DFT results

La-Rh-Ga compound La4Rh7Ga6 [Im-3m]; r2SCAN meta-GGA; ħω_p (intraband, unscreened): 3.34 eV; lowest volume plasmon energy Ep: 13.37 eV; solar absorptivity of the opaque material: 44 %; visible transmittance T_vis at a film thickness of 10 nm: 25 %; average interband ε₂ between 800 and 2500 nm: 38
Ta-Nb-Ru compound Ta3Nb4Ru [P4/mmm]; r2SCAN meta-GGA; ħω_p (intraband, unscreened): 6.44 eV; minimum Drude plasma frequency over polarization directions: 4.44 eV; lowest volume plasmon energy Ep: 21.67 eV; LSPR quality factor −ε′/ε″ (λ = 633 nm): 0.38; solar absorptivity of the opaque material: 33 %; visible transmittance T_vis at a film thickness of 10 nm: 21 %
Sc4SiSe3 [I4/mmm]; r2SCAN meta-GGA; ħω_p (intraband, unscreened): 4.12 eV; minimum Drude plasma frequency over polarization directions: 3.07 eV; lowest volume plasmon energy Ep: 18.23 eV; solar absorptivity of the opaque material: 57 %; visible transmittance T_vis at a film thickness of 10 nm: 44 %; hyperbolic bandwidth: 0.00 eV
calcium nickel germanide (Ca2Ni3Ge2) [C2/m]; r2SCAN meta-GGA; ħω_p (intraband, unscreened): 3.36 eV; minimum Drude plasma frequency over polarization directions: 1.21 eV; lowest volume plasmon energy Ep: 14.34 eV; LSPR quality factor −ε′/ε″ (λ = 633 nm): 0.14; solar absorptivity of the opaque material: 46 %; visible transmittance T_vis at a film thickness of 10 nm: 35 %